Calculated properties

hcp Mg (space group P63/mmc), (0001) surface, 5.2 Å film by PBE+D3(BJ) (remark: doubtful: it includes the strain energy of another functional's geometry) => surface energy 0.82 J/m² [experiment: Mg (P63/mmc): mean surface energy = 0.79 J/m²]
Sn2SSe3 (space group Cm), sheet, 3 layers by PBE+D3(BJ) (remark: doubtful) => ionisation energy 5.88 eV
ilmenite-type LiNbO3 (space group R-3), Pb substituting for Li, 1 in 8 by DFT-PBEsol => substitution energy E_sub 4.07 eV
monoclinic NbSnS4 (space group P2/m), ultrathin sheet, 4 layers by PBE+D3(BJ) => DOS within ~0.2 eV of E_F 0.434 states/eV per atom
trigonal ordered In0.5Ga0.5Se0.5Te0.5 (space group P3m1), ultrathin sheet, 3 layers by optB88-vdW => calculated band-gap energy 0.43 eV
R8 Ge, substitutional As atom (site 2 of 2), 1 in 32 by DFT (r2SCAN) => substitution energy E_sub 0.26 eV
trigonal Y3C2Br (space group P-3m1), (11-20) facet, 7.2 Å film by hybrid DFT (HSE06) => CBM depth below vacuum 1.84 eV
MgZnTe2 (space group P3m1), (11-20) surface, 8.9 Å film by DFT-PBE => average nearest-neighbor distance 2.671 Å, z_max − z_min of the slab's atomic positions 7.355 Å, minimum interatomic distance 2.601 Å
tetragonal ordered Cd0.5Zn0.5S (space group P-4m2), Bi substituting for Cd, under -1.5% of biaxial strain in the (001) plane, 1 in 8 by PBE+D3 (remark: doubtful) => net spin magnetic moment per cell 0.926 μB
hcp Co (space group P6_3/mmc), (10-10) facet, 10.8 Å film by DFT-PBE => average nearest-neighbor distance 2.445 Å, z_max − z_min of the slab's atomic positions 9.178 Å, minimum interatomic distance 2.421 Å
A15 Nb3Ge (space group Pm-3n), W substituting for Nb, 1 in 24 by DFT (r2SCAN) => substitution energy E_sub 0.42 eV
orthorhombic CoTe2 (space group Pnnm), Ni substituting for Co, 1 in 8 by AM05 (remark: doubtful: it includes the strain energy of another functional's geometry) => substitution energy E_sub 0.06 eV
orthorhombic CoCuInSb (space group Pmn2_1) by DFT-PBE => DOS within ~0.4 eV of E_F 0.617 states/eV per atom
AgCl, (001)-oriented slab, about 11 Å thick, with Na for the outermost Ag by SCAN => calculated lowest direct band-gap energy E_dir 3.614 eV
monoclinic Sn3Ge8Si3 (space group Cm) by PET-OMat-S (machine-learned potential) => mean atomic volume 25.4 Å^3/atom
trigonal MnZnS2 (space group P3m1), (11-20) facet, 7.7 Å film by DFT-PBEsol (remark: not the ground state) => ionisation energy 4.98 eV
trigonal LaYO3 (space group P3m1) by DFT-PBEsol => cell length a 3.779 Å, length of lattice vector c 5.912 Å
orthorhombic NbVP2 (space group Imm2) by PET-MAD-S 1.6 (machine-learned potential) => formation energy -0.99 eV/atom
orthorhombic Nb3V (space group Pmma), (1 0 0) facet, 6.4 Å film by PET-OMat-S (machine-learned potential) => surface energy 2.24 J/m²
monoclinic ZnWO4, neutral F interstitial defect, 24-atom cell, from the pure elements by DFT-PBEsol => defect formation enthalpy ΔH_f 1.31 eV
HfTi3Si8 (space group C222), As substituting for Si (next to 5 Si and 5 Ti), 1 in 24 by DFT (r2SCAN) => substitution energy E_sub -0.12 eV
orthorhombic Al2CO (space group Ima2), (1 0 0) facet, 7.9 Å film by DFT (r2SCAN) => ionisation energy 5.01 eV
LaYTa2O8 (space group P2), Zr substituting for Ta (site 1 of 2), 1 in 4 by DFT-PBE => net spin magnetic moment per cell 0.946 μB, maximum spin magnetic moment on a single atom 0.162 μB
tetragonal PdAs2 (space group I4/mmm), ultrathin sheet, 3 layers by PBE+D3(BJ) => average nearest-neighbor distance 2.704 Å, thickness between the outermost atoms 15.26 Å, mean layer spacing 5.886 Å